Formula	Symmetry	Method	Hole eff. mass (c direction) [m0]
Ca3O2(SO4)	Cmc21	r²SCAN	0.71